{"compound": "orthorhombic NiBeF6", "space_group": "Pbca", "method": "DFT-HSE06", "calculated direct gap E_g^dir [eV]": 3.85}
{"compound": "tetragonal SnCa2BaCsSb", "space_group": "P4/nmm", "method": "r2SCAN+rVV10", "weighted surface energy γ̄ (Wulff shape) [J m-2]": 0.37, "area fraction of the dominant facet family in the Wulff shape [%]": 53, "flatness of the Wulff polyhedron": 3.06, "elongation of the Wulff polyhedron": 1, "Wulff crystal sphericity": 0.76, "5 nm particle formation energy [eV atom⁻¹]": -0.777}